{"formula": "ZrFe5Ge", "sg": "Cmcm", "xc": "DFT-r2SCAN", "formation energy [eV atom⁻¹]": -0.1}
{"formula": "Cu2Te", "sg": "R-3m", "xc": "r2SCAN+rVV10", "formation energy [eV atom⁻¹]": 0.1, "experiment": "Cu2Te (phase not stated): formation enthalpy = -10 kcal/mol (298 K)"}
{"formula": "In3Ge2", "sg": "P-3m1", "xc": "DFT-r2SCAN", "formation energy [eV atom⁻¹]": 0.0}
{"formula": "CuO", "sg": "P4/mbm", "xc": "DFT-r2SCAN", "formation energy [eV atom⁻¹]": -0.7, "experiment": "CuO (monoclinic, C2/c): formation enthalpy = -155.2 kJ/mol (298 K)"}